Within SCAN+rVV10, Se4Sn2Te2Ti [C2/m] is found to have an average volume per atom of 27.3 Å³ per atom.